DFT results

DFT-r2SCAN predicts that the H-decorated V_O near the interface of amorphous Al2O3 on ZnO(11-20) (depth in a-Al2O3 = 0.5 Å, relative to interface 1) (remark: one site in one model; one charge is only metastable; the passivant doesn't stay bonded at the defect; its depth differs with its charge; the same calculation in HSE06 missed its lab check) has an energy of the +3/+1 transition level relative to the valence-band edge of ZnO of 1.55 eV.